## OH-terminated SiO2(101) (α-cristobalite, single silanols, 4.9 OH nm⁻²), etch step (*O)2SiCl2 + Cl2(g) → (*O)SiCl3 + *OCl (Cl2 breaking the Si-O back bond; once the site has reacted with 1 HCl), in-plane cell area of 1.63 nm²
HSE06-D3(BJ)//r²SCAN+rVV10 with a ωB97M-V cluster correction results
remark: not checked against measurements
adsorption energy before reaction (negative if bound): -0.34 eV
reaction energy (from the separated reactants to the product): 1.29 eV